First-principles data

| formula | symmetry | method | ΔEf [eV/atom] |
|---|---|---|---|
| Co₂Cu₂Lu₂As₃P | C2, #5 | r2SCAN | -0.6 |